Simulation summary

monoclinic BiMn2VO7 (bismuth manganese vanadium oxide) (Cm), -2% (001) biaxial strain by DFT-PBE (remark: doubtful) → m_e* 1.32 m_e